Calculated properties

Q: What does PBEsol on rescaled r²SCAN geometries give for a freestanding 1.06-nm-thick (100)-oriented thin film of TiN (titanium nitride) (space group No. 225) (5-layer slab) (remark: not checked against measurements)?
A: The energy per atom relative to the bulk crystal at 0 K is 0.164 eV atom⁻¹ and the energy relative to bulk, normalised to the nominal surface area (T = 0 K) is 1.49 J m⁻².

Task: estimate the PBEsol on rescaled r²SCAN geometries result for a freestanding 0.43-nm-thick (0001)-oriented thin film of Ru (ruthenium) (space group No. 194) (2-layer slab) (remark: not checked against measurements).
Answer: energy per atom relative to the bulk crystal at 0 K 1.146 eV atom⁻¹ and energy relative to bulk, normalised to the nominal surface area (T = 0 K) 2.92 J m⁻²

Q: What does PBEsol on rescaled r²SCAN geometries give for a freestanding 0.62-nm-thick (111)-oriented thin film of Cu (copper) (space group No. 225) (3-layer slab) (remark: not checked against measurements)?
A: The energy per atom relative to the bulk crystal at 0 K is 0.369 eV atom⁻¹ and the energy relative to bulk, normalised to the nominal surface area (T = 0 K) is 1.61 J m⁻².

Q: What does RPBE on rescaled PBEsol geometries give for a free-standing 2.96 nm thick (100) film of CoAl (space group Pm-3m) (21 atomic layers, both faces Al-terminated) (remark: not checked against measurements)?
A: The excess energy with respect to bulk at 0 K with metallic aluminum as the reference for surplus atoms is 0.060 eV atom⁻¹ and the excess energy per unit nominal surface area at 0 K with metallic aluminum as the reference for surplus atoms is 1.22 J m⁻².

Q: What does RPBE on rescaled PBEsol geometries give for a freestanding NW (wire axis ∥ [111], D = 0.93 nm) of Pt (platinum) (space group No. 225) (31 atoms per unit cell) (remark: not checked against measurements)?
A: The energy per atom relative to the bulk crystal at 0 K is 0.714 eV atom⁻¹ and the energy relative to bulk, normalised to the nominal surface area (T = 0 K) is 1.71 J m⁻².

Q: What does DFT-r2SCAN give for a freestanding NW (wire axis ∥ [111], D = 0.44 nm) of RhAl (rhodium aluminide) (space group No. 221) (Al3Rh3 per period, 6 atoms in total) (remark: not checked against measurements; magnetic here, unlike the bulk, perhaps spuriously)?
A: The energy per atom relative to the bulk crystal at 0 K is 1.882 eV atom⁻¹ and the energy relative to bulk, normalised to the nominal surface area (T = 0 K) is 2.53 J m⁻².

Q: What does DFT-r2SCAN give for a freestanding NW (wire axis ∥ [100], D = 1 nm) of Ir (iridium) (space group No. 225) (21 atoms per unit cell) (remark: not checked against measurements)?
A: The energy per atom relative to the bulk crystal at 0 K is 1.191 eV atom⁻¹ and the energy relative to bulk, normalised to the nominal surface area (T = 0 K) is 3.32 J m⁻².

Q: What does DFT-r2SCAN give for a free-standing 3.11 nm thick (111) film of NiSi2 (space group Fm-3m) (30 atomic layers, both faces Si-terminated and cut 0.78 Å above the next Ni layer) (remark: not checked against measurements)?
A: The energy per atom relative to the bulk crystal at 0 K is 0.060 eV atom⁻¹ and the energy relative to bulk, normalised to the nominal surface area (T = 0 K) is 1.14 J m⁻².

Q: What does RPBE on rescaled r²SCAN geometries give for a freestanding 1.78-nm-thick (101)-oriented thin film of WSi2 (tungsten disilicide) (space group No. 139) (18-atomic-layer slab, Si-terminated on both sides, unrelaxed spacing of 0.99 Å to the subsurface W layer) (remark: not checked against measurements)?
A: The energy per atom relative to the bulk crystal at 0 K is 0.187 eV atom⁻¹ and the energy relative to bulk, normalised to the nominal surface area (T = 0 K) is 1.95 J m⁻².

Task: estimate the DFT-r2SCAN result for a freestanding NW (wire axis ∥ [111], D = 0.44 nm) of RuAl (ruthenium aluminide) (space group No. 221) (Al3Ru3 per period, 6 atoms in total) (remark: not checked against measurements; magnetic here, unlike the bulk, perhaps spuriously).
Answer: energy per atom relative to the bulk crystal at 0 K 2.020 eV atom⁻¹ and energy relative to bulk, normalised to the nominal surface area (T = 0 K) 2.70 J m⁻²

Q: What does DFT-r2SCAN give for a freestanding NW (wire axis ∥ [111], D = 0.57 nm) of Nb (niobium) (space group No. 229) (4 atoms per unit cell) (remark: not checked against measurements; magnetic here, unlike the bulk, perhaps spuriously)?
A: The energy per atom relative to the bulk crystal at 0 K is 2.084 eV atom⁻¹ and the energy relative to bulk, normalised to the nominal surface area (T = 0 K) is 2.60 J m⁻².

Task: estimate the DFT-r2SCAN result for a freestanding NW (wire axis ∥ [100], D = 0.57 nm) of Mo2N (dimolybdenum nitride) (space group No. 141) (Mo6N3 per period, 9 atoms in total) (remark: not checked against measurements; partly reconstructed from the ideal cut; magnetic here, unlike the bulk, perhaps spuriously).
Answer: energy per atom relative to the bulk crystal at 0 K 1.215 eV atom⁻¹ and energy relative to bulk, normalised to the nominal surface area (T = 0 K) 2.31 J m⁻²